First-principles data

Compound; Space group; System; Method; Remark; E_f [eV]
Y2RhPd; P4/mmm; neutral Pd vacancy defect (Vac_Pd), 32-site supercell, all Δμ = 0 relative to the elemental phases; r²SCAN+SOC; doubtful: it includes the strain energy of another functional's geometry; 1.87
Hf2Pt2S3Se5; P3m1; neutral interstitial O (O_i), 48-site supercell, all Δμ = 0 relative to the elemental phases; rVV10; -; -1.63
Hf8C3N3S2; P-3m1; neutral N vacancy (site 1 of 2), 48-atom cell, from the pure elements; r2SCAN meta-GGA; doubtful; 3.49
HgZn2SeTe2; P3m1; neutral Cu interstitial, 36-atom cell, from the pure elements; HSE06 hybrid DFT; doubtful: it includes the strain energy of another functional's geometry; 1.67
SnGeSi10; P3m1; neutral Ge vacancy, 48-atom cell, from the pure elements; r2SCAN meta-GGA; -; 3.46
GeGa4Se7; Pc; neutral Ga vacancy defect (Vac_Ga) (site 1 of 4), 48-site supercell, all Δμ = 0 relative to the elemental phases; HSE06 hybrid DFT; doubtful: it includes the strain energy of another functional's geometry; 3.40
Ta2Mo2C3; P-1; neutral Mo vacancy defect (Vac_Mo), 28-site supercell, all Δμ = 0 relative to the elemental phases; HSE06 hybrid DFT; doubtful: it includes the strain energy of another functional's geometry; 2.85
InGaN2; Pc; neutral interstitial H (H_i), 32-site supercell, all Δμ = 0 relative to the elemental phases; DFT-LDA; doubtful: it includes the strain energy of another functional's geometry; 1.07
cubic perovskite SrSiO3; -; neutral Sr-on-Si antisite defect (Sr_Si), 40-site supercell, all Δμ = 0 relative to the elemental phases; SOGGA; doubtful: it includes the strain energy of another functional's geometry; 8.38
Y6RuRh5; Cmmm; neutral Ru-on-Y antisite defect (Ru_Y) (next to 6 Rh and 2 Ru), 36-site supercell, all Δμ = 0 relative to the elemental phases; r²SCAN+SOC; doubtful: it includes the strain energy of another functional's geometry; 3.53
UFe3B2; P6/mmm; neutral U vacancy, 36-atom cell, from the pure elements; DFT (PBEsol); -; 4.44
Ti2MnFeRh2Al2; P-4m2; neutral Fe-on-Mn antisite defect (Fe_Mn), 32-site supercell, all Δμ = 0 relative to the elemental phases; r²SCAN+rVV10; doubtful; -0.90